DFT results

| compound | symmetry | case | theory | surface energy [J/m2] |
|---|---|---|---|---|
| orthorhombic GaSbTe | Pnma | (101) facet | r2SCAN+rVV10 | 0.44 |